DFT results

Task: estimate the HSE06 on r2SCAN geometries result for an O atom (bonded to 2 In and 2 Zn; 3.21 Å from the defect) at interstitial H (charge +1; as a hydroxyl; nearest metals Zn at 2.5 Å, In at 2.6 Å, Ga at 2.7 Å, In at 2.8 Å and Zn at 2.9 Å) in In-Ga-Zn oxide (amorphous, 1:1:4 metal atomic ratio) (remark: such values missed their lab check; a learned potential made the glass).
Answer: ¹⁷O quadrupole coupling C_Q (eQV_zz/h) -1.82 MHz